Computed values

Crystal; Case; Method; Bader charge of the reacting Cl atom at the transition state [e]
unpassivated W(110) surface; reaction WCl5 → WCl4* + Cl* (dissociative adsorption), in-plane supercell area 1.13 nm²; r2SCAN+rVV10; -0.61